DFT results

gas-phase dissociative electron attachment e⁻ + GeMe(OMe)3 → GeMe(OMe)2 + OCH3⁻; r2SCAN-D4//ωB97X-D3(BJ) (remark: not checked against measurements); 0 K thermochemical limit for the reaction: 2.26 eV
the gas-phase dissociative ionization e⁻ + 2-C4F6 → CF3CCCF2 + F⁺ + 2 e⁻, parent molecule: hexafluoro-2-butyne; PBE0-D3(BJ)//ωB97X-D3(BJ); 0 K thermochemical limit for the reaction: 22.08 eV
gas-phase ion-pair formation e⁻ + ZrCl2(OMe) → ZrCl(OMe)⁺ + Cl⁻ + e⁻; CCSD(T)//ωB97X-D3(BJ) (remark: not checked against measurements); 0 K thermochemical limit for the reaction: 8.34 eV
the gas-phase dissociative ionization e⁻ + HfO(OH) → HfO⁺ + OH + 2 e⁻; CCSD(T)//ωB97X-D3(BJ) (remark: not checked against measurements); 0 K thermochemical limit for the reaction: 12.45 eV
gas-phase dissociative ionization e⁻ + PbMe → Pb⁺ + CH3 + 2 e⁻; PBE0-D3(BJ)//ωB97X-D3(BJ) (remark: not checked against measurements); 0 K thermochemical limit for the reaction: 8.61 eV
the gas-phase ion-pair formation e⁻ + Te(NMe2) → Te⁻ + NMe2⁺ + e⁻; r2SCAN-D4//ωB97X-D3(BJ) (remark: not checked against measurements; a ground state's spin is unsure; the ion is taken intact, though it has a lower isomer); 0 K thermochemical limit for the reaction: 8.47 eV
the gas-phase ion-pair formation e⁻ + BCl3(NH3) → BCl3⁻ + NH3⁺ + e⁻; CCSD(T)//ωB97X-D3(BJ) (remark: not checked against measurements); 0 K thermochemical limit for the reaction: 10.63 eV
gas-phase dissociative ionization e⁻ + SiMe3(OiPr) → SiMe3 + OiPr⁺ (rearranged) + 2 e⁻; PBE0-D3(BJ)//ωB97X-D3(BJ) (remark: not checked against measurements); 0 K thermochemical limit for the reaction: 10.47 eV
the gas-phase dissociative electron attachment e⁻ + NiCpH → NiH + Cp⁻; CCSD(T)//ωB97X-D3(BJ) (remark: not checked against measurements); 0 K thermochemical limit for the reaction: 1.33 eV
the gas-phase dissociative electron attachment e⁻ + HfCl2(NH2) → HfCl2⁻ + NH2; B2GP-PLYP-D3(BJ)//ωB97X-D3(BJ) (remark: not checked against measurements); 0 K thermochemical limit for the reaction: 3.22 eV
the gas-phase dissociative ionization e⁻ + PtCl2 → PtCl⁺ + Cl + 2 e⁻; PBE0-D3(BJ)//ωB97X-D3(BJ) (remark: not checked against measurements); 0 K thermochemical limit for the reaction: 13.12 eV
gas-phase ion-pair formation e⁻ + AsCl2(NHMe) → AsCl2⁻ + NHMe⁺ (rearranged) + e⁻; B2GP-PLYP-D3(BJ)//ωB97X-D3(BJ) (remark: not checked against measurements; a ground state's spin is unsure); 0 K thermochemical limit for the reaction: 7.04 eV
gas-phase ion-pair formation e⁻ + SnCl(NMe2) → Sn(NMe2)⁺ + Cl⁻ + e⁻; r2SCAN-D4//ωB97X-D3(BJ) (remark: not checked against measurements); 0 K thermochemical limit for the reaction: 6.99 eV
the gas-phase dissociative electron attachment e⁻ + AlMeF2 → AlMeF + F⁻; r2SCAN-D4//ωB97X-D3(BJ) (remark: not checked against measurements); 0 K thermochemical limit for the reaction: 3.38 eV
gas-phase ion-pair formation e⁻ + GeMeF3 → GeF3⁻ + CH3⁺ + e⁻; CCSD(T)//ωB97X-D3(BJ) (remark: not checked against measurements); 0 K thermochemical limit for the reaction: 9.81 eV
gas-phase dissociative ionization e⁻ + GaH3(PMe3) → GaH2(PMe3)⁺ + H + 2 e⁻; PBE0-D3(BJ)//ωB97X-D3(BJ) (remark: not checked against measurements); 0 K thermochemical limit for the reaction: 8.55 eV
gas-phase ion-pair formation e⁻ + GaMe(OH) → Ga(OH)⁺ + CH3⁻ + e⁻; ωB97M-V//ωB97X-D3(BJ) (remark: not checked against measurements); 0 K thermochemical limit for the reaction: 10.43 eV
electron attachment to an isolated SiH3(NH2) molecule with dissociation into neutral SiH3 and the NH2⁻ anion; r2SCAN-D4//ωB97X-D3(BJ) (remark: not checked against measurements); 0 K thermochemical limit for the reaction: 3.52 eV
dissociative electron ionisation of an isolated RuO2F molecule giving neutral RuOF, O⁺ and 2 outgoing electrons; r2SCAN-D4//ωB97X-D3(BJ) (remark: not checked against measurements; a ground state's spin is unsure); 0 K thermochemical limit for the reaction: 19.05 eV
dissociative electron ionisation of an isolated TeF2 molecule giving neutral TeF, F⁺ and 2 outgoing electrons; r2SCAN-D4//ωB97X-D3(BJ) (remark: not checked against measurements); 0 K thermochemical limit for the reaction: 21.18 eV
gas-phase dissociative ionization e⁻ + HiPr-amd → CH3CHNC(CH3)NHCH(CH3)2 + CH3⁺ + 2 e⁻, parent molecule: N,N'-diisopropylacetamidine; B2GP-PLYP-D3(BJ)//ωB97X-D3(BJ) (remark: this method's mean absolute error is over its lab check's limit); 0 K thermochemical limit for the reaction: 12.91 eV
InH2(C2H4)⁺ + H + 2e⁻ channel in electron ionization of gaseous InH3(C2H4); CCSD(T)//ωB97X-D3(BJ) (remark: not checked against measurements); 0 K thermochemical limit for the reaction: 9.13 eV
gas-phase dissociative electron attachment e⁻ + InCl(NMe2)2 → InCl(NMe2)⁻ + NMe2; PBE0-D3(BJ)//ωB97X-D3(BJ) (remark: not checked against measurements); 0 K thermochemical limit for the reaction: -0.41 eV
the gas-phase dissociative ionization e⁻ + Co(MeCp)(CO) → Co(MeCp)⁺ + CO + 2 e⁻; ωB97M-V//ωB97X-D3(BJ) (remark: not checked against measurements); 0 K thermochemical limit for the reaction: 8.37 eV